DFT results

According to r2SCAN+rVV10 with HSE06 band edges, the t-HfO2(001)/cubic C(100) interface has a valence offset (film less substrate) of -3.77 eV and a conduction offset (film less substrate) of -2.77 eV. In the lab, the interface of C with HfO2 shows a valence band offset of 2.6 eV (C's edge is the higher, 120 C ALD film on H-terminated diamond) and a conduction band offset of 2.7 eV (in size, 120 C ALD film on H-terminated diamond).

According to r2SCAN+rVV10 with HSE06 band edges, P-4m2 CdZnTe2(112) [zincblende (110)] on Immm Rb2PtS2(011) has a valence offset (film less substrate) of 0.602 eV and a conduction offset (film less substrate) of -0.279 eV.

According to r2SCAN+rVV10, Ag2SO4(001)/Si2N2O(010) has a work of separation of 1.38 J/m², a shortest distance across of 1.71 Å and an interface dipole of -0.445 eV.

At the r2SCAN level, HfSi (space group Cmcm) shows a bulk modulus of 161 GPa.

According to r2SCAN+rVV10, FeSi(110)/GaSb(110) has a work of separation of 2.11 J/m², a shortest distance across of 2.42 Å and an interface dipole of 1.04 eV.

At the r2SCAN+rVV10 level, body-centered cubic W(110)/ZrRu(110) shows a work of separation of 5.80 J/m², a shortest distance across of 2.74 Å and a contact potential of 0.498 eV.

According to r2SCAN+rVV10 with HSE06 band edges, P63mc ZnO(11-20) on F-43m CuCl(110) has a valence offset (film less substrate) of -1.59 eV and a conduction offset (film less substrate) of -1.43 eV.

According to r2SCAN+rVV10, RbNdO2(10-14)/CuGaSe2(110) has a work of separation of 0.657 J/m², a shortest distance across of 1.82 Å and an interface dipole of -2.06 eV.

According to QSGW, Ge2O6Pb (space group P-31m) has a calculated band gap of 3.31 eV.

At the r2SCAN+rVV10 with HSE06 band edges level, LaGa2(10-12) on a cubic C(111) substrate, lattice match 3 (remark: this method failed a lab check: a barrier's change between two metals on one substrate) shows an electron barrier of 3.98 eV and a hole barrier of 1.32 eV.

At the r2SCAN+rVV10 level, MgI2(0001)/TiO2(100) [P4_2/mnm] shows a work of separation of 0.179 J/m², a shortest distance across of 3.26 Å and an interface dipole of -0.0608 eV.

At the r2SCAN+rVV10 level, B12BeN2 (space group C2/c) shows a density of 2.62 g/cm³, an energy above competing phases of -98 meV/atom and a cohesive energy of 6.44 eV/atom.